Calculations on TiNb2O6 in P42nm with HSE06 yield a theoretical band-gap energy of 0.80 eV.